Simulation summary

PBE0 predicts that TiHfPb$_2$O$_6$ in P4/mmm, #123 has a computed E$_g$ (direct) of 3.542 eV.